Simulation summary

1. GdLiO$_2$ [#62]: r²SCAN maximum spin magnetic moment on a single atom 6.749 μB
2. ordered TaW$_{0.5}$Mo$_{0.5}$S$_4$ [#44], point defect As$_{S}$ (site 4 of 4), 1 in every 16 substituted: HSE06+D3(BJ) density of states within about 0.4 eV of the Fermi energy 0.383 states/eV per atom
3. ordered Cd$_{0.375}$Hg$_{0.125}$Zn$_{0.5}$Te [#160], vanadium dopant on a Zn site (site 2 of 4), 1 in every 12 substituted: r²SCAN+D3(BJ)-ATM (remark: doubtful: it includes the strain energy of another functional's geometry) substitutional energy 0.83 eV
4. Ir$_4$W$_3$V [#44]: HSE06 (remark: doubtful: the cell and its end members may not have kept one structure) E$_{mix}$ (ref. VIr and WIr, both Cmmm) 21.63 meV per atom
5. SnNbS$_2$Se$_2$ [#12]: PBEsol+DMFT largest local d moment surviving at long times in the paramagnet 0.231 μB, highest instantaneous on-site magnetic moment of the d electrons 1.681 μB, m*/m$_{band}$ 1.133
6. Ba3InSe4Cl [I4/mcm], neutral In interstitial, 36-atom cell: BLYP calculated largest eigenvalue gap in the neighborhood of the Fermi level 1.080 eV, calculated occupied-unoccupied gap 0.000 eV
7. ordered InAs$_{0.875}$Sb$_{0.125}$ [#146], point defect Se$_{As}$ (site 2 of 3), 1 in every 14 substituted: r²SCAN calculated occupied-unoccupied gap 0.000 eV
8. α-cristobalite germanium dioxide [#92], point defect O$_{i}^{0}$, 24-atom simulation cell, O-rich chemical potentials: r²SCAN+D3(BJ) defect formation energy 1.85 eV